Calculated properties

With PBEsol, we obtain for Ir2PdGa3 [P4/mmm] (shear strain of +1.5% between the [100] and [001] directions) a N(E) within ~0.2 eV of E_F of 0.244 states/eV per atom, an energy difference ΔE with respect to the unstrained lattice of 0.408 meV per atom and a shear stress of 0.725 GPa.

Calculations on Ca2La4Mn2ON [I4/mmm] with HSE06 yield a N(E) within ~0.2 eV of E_F of 0.644 states/eV per atom, a spin polarisation near the Fermi level of -4.70 % and a highest spin magnetic moment among all atomic sites of 5.029 μB.

Calculations on TiNbGe [I4/mmm] (in the unit cell of TiVGe) with PBEsol yield a N(E) within ~0.2 eV of E_F of 0.460 states/eV per atom.

With HSEsol, we obtain for TaNi5 [F-43m] (-2.4% uniaxial strain along [111]) a N(E) within ~0.2 eV of E_F of 0.430 states/eV per atom, an energy difference ΔE with respect to the unstrained lattice of 5.562 meV per atom and a tension-positive uniaxial stress of -7.348 GPa.

Calculations on TiRu4Al3 [I4/mmm] with N12 yield a N(E) within ~0.2 eV of E_F of 0.761 states/eV per atom.

Calculations on SrNiCu2 [R3m] with HSE12s yield a N(E) within ~0.2 eV of E_F of 0.352 states/eV per atom and an average Fermi velocity of 6.925 10⁵ m/s.

Calculations on WAg2Cu [I4/mmm] with r2SCAN yield a N(E) within ~0.2 eV of E_F of 0.755 states/eV per atom, an average Fermi velocity of 3.089 10⁵ m/s, a direction-averaged Drude plasma frequency of 3.730 eV, a Drude plasma frequency for light polarized in the basal plane of 3.904 eV, a free-carrier plasma energy in the c direction of 3.356 eV and a ρ_0λ averaged over transport directions of 12.96 10⁻¹⁶ Ω m².

Calculations on In2GaAs2Sb [P-3m1] with r2SCAN yield a N(E) within ~0.2 eV of E_F of 0.429 states/eV per atom, a direction-averaged Drude plasma frequency of 5.963 eV, a Drude plasma frequency for light polarized in the basal plane of 6.123 eV, a free-carrier plasma energy in the c direction of 5.631 eV, a ρ_0λ averaged over transport directions of 13.59 10⁻¹⁶ Ω m² and an ab-plane ρ × λ of 13.00 10⁻¹⁶ Ω m².

Calculations on MgLaIr2Ge2 [P-3m1] with TM yield a N(E) within ~0.2 eV of E_F of 0.501 states/eV per atom.

Calculations on HfScZnGa [F-43m] with r2SCAN+SOC yield a N(E) within ~0.2 eV of E_F of 0.427 states/eV per atom and an average Fermi velocity of 3.312 10⁵ m/s.

With PBEsol, we obtain for ScPt2Zn [P4/mmm] a N(E) within ~0.2 eV of E_F of 0.277 states/eV per atom, an average Fermi velocity of 7.368 10⁵ m/s, a G_VRH of 51.23 GPa, an E_VRH of 139.8 GPa, an elastic stiffness constant C11 of 200.6 GPa and an elastic stiffness constant C12 of 178.8 GPa.

With r2SCAN+SOC, we obtain for HfTiN2 [Pmma] a N(E) within ~0.2 eV of E_F of 0.328 states/eV per atom.

With r2SCAN, we obtain for BaSi2 [P6/mmm] a N(E) within ~0.2 eV of E_F of 0.582 states/eV per atom and an average Fermi velocity of 5.967 10⁵ m/s.

Calculations on La2RhAu [R3m] with LDA yield a N(E) within ~0.2 eV of E_F of 0.582 states/eV per atom and an average Fermi velocity of 3.176 10⁵ m/s.

With optPBE-vdW, we obtain for W3Ru [Immm] (in the unit cell of V3Ru) a N(E) within ~0.2 eV of E_F of 0.735 states/eV per atom and an average Fermi velocity of 5.094 10⁵ m/s.

Calculations on NiSn4 [I4/mmm] (+2.4% biaxial strain parallel to (001)) with PBEsol yield a N(E) within ~0.2 eV of E_F of 0.523 states/eV per atom, an energy difference ΔE with respect to the unstrained lattice of 11.80 meV per atom and an average of the two in-plane principal stresses (tension taken as positive) of 3.287 GPa.

Calculations on RuRhPtAl3 [Amm2] (+3% biaxial (001) strain at constant perpendicular cell length) with r2SCAN yield a N(E) within ~0.2 eV of E_F of 0.227 states/eV per atom, an energy difference ΔE with respect to the unstrained lattice of 34.78 meV per atom and an average of the two in-plane principal stresses (tension taken as positive) of 12.71 GPa.

With r2SCAN-L, we obtain for Ca2AuZn3 [R-3m] a N(E) within ~0.2 eV of E_F of 0.509 states/eV per atom.

With LDA, we obtain for FeS [P4/nmm] ([100] axis strained uniaxially by -2%) a N(E) within ~0.2 eV of E_F of 0.528 states/eV per atom, an average Fermi velocity of 3.144 10⁵ m/s, an energy difference ΔE with respect to the unstrained lattice of 1.762 meV per atom and a tension-positive uniaxial stress of -1.551 GPa.

With r2SCAN-L, we obtain for LaAl2Si2 [P-3m1] a N(E) within ~0.2 eV of E_F of 0.386 states/eV per atom.

Calculations on Zr2Se3Te [P3m1] with LDA (VWN) yield a N(E) within ~0.2 eV of E_F of 0.208 states/eV per atom.

With PBEsol, we obtain for RuRh2 [Immm] a N(E) within ~0.2 eV of E_F of 0.929 states/eV per atom, an average Fermi velocity of 5.038 10⁵ m/s, a G_VRH of 198.4 GPa, an E_VRH of 491.7 GPa, a direction-averaged Drude plasma frequency of 7.706 eV and a ρ_0λ averaged over transport directions of 5.187 10⁻¹⁶ Ω m².

With r2SCAN, we obtain for TiTaAl2 [P2/m] a N(E) within ~0.2 eV of E_F of 0.828 states/eV per atom and an average Fermi velocity of 2.906 10⁵ m/s.

Calculations on Mg3RhCu2 [P-3m1] with PBEsol yield a N(E) within ~0.2 eV of E_F of 0.391 states/eV per atom, a direction-averaged Drude plasma frequency of 6.696 eV, a Drude plasma frequency for light polarized in the basal plane of 6.635 eV, a free-carrier plasma energy in the c direction of 6.816 eV, a ρ_0λ averaged over transport directions of 8.998 10⁻¹⁶ Ω m² and an ab-plane ρ × λ of 9.106 10⁻¹⁶ Ω m².

With r2SCAN+D3(BJ)-ATM+SOC, we obtain for Sr2AuAl [R3m] a N(E) within ~0.2 eV of E_F of 0.771 states/eV per atom and an average Fermi velocity of 3.831 10⁵ m/s.

Calculations on CaAgCuSi2 [I-4m2] (under 6 GPa pressure) with r2SCAN+SOC yield a N(E) within ~0.2 eV of E_F of 0.255 states/eV per atom.

Calculations on CuGe2Sb3 [Imm2] with PBEsol yield a N(E) within ~0.2 eV of E_F of 0.165 states/eV per atom, a G_VRH of 24.88 GPa, an E_VRH of 65.12 GPa, a VRH Poisson's ratio of 0.309, a polycrystalline longitudinal sound velocity of 3.936 km/s and a polycrystalline shear wave velocity of 2.071 km/s.

With TM, we obtain for MoZnSb [I4mm] a N(E) within ~0.2 eV of E_F of 0.788 states/eV per atom and an average Fermi velocity of 2.600 10⁵ m/s.

With r2SCAN+rVV10, we obtain for TiMn2Ga [Fm-3m] (+1.2% biaxial strain parallel to (001)) (remark: doubtful) a N(E) within ~0.2 eV of E_F of 0.722 states/eV per atom, an average Fermi velocity of 4.065 10⁵ m/s, a spin polarisation near the Fermi level of -25.94 %, a highest spin magnetic moment among all atomic sites of 3.233 μB, an energy difference ΔE with respect to the unstrained lattice of 1.624 meV per atom and an average of the two in-plane principal stresses (tension taken as positive) of 1.516 GPa.

With PBEsol, we obtain for In2BNAs2 [Cm] (in the unit cell of In2BNP2) a N(E) within ~0.2 eV of E_F of 0.099 states/eV per atom.

With optB88-vdW, we obtain for Pb2GeSi [P3m1] a N(E) within ~0.2 eV of E_F of 0.406 states/eV per atom.

With r2SCAN, we obtain for TiNiSi4 [R-3m] a N(E) within ~0.2 eV of E_F of 0.324 states/eV per atom.